Computed values

- perovskite KTaO3, (110) film at -2% biaxial strain, space group Cmmm: r2SCAN+rVV10 (remark: not checked against measurements) effective coordination number of Ta 6, largest displacement of Ta from its ideal site 0.00 Å, largest displacement of O from its ideal site 0.00 Å